Calculated properties

HSE06 gives PbGeBr$_{4}$ in P2/m (remark: doubtful: it includes the strain energy of another functional's geometry) an energy relative to the C2 phase of 13.64 meV/atom.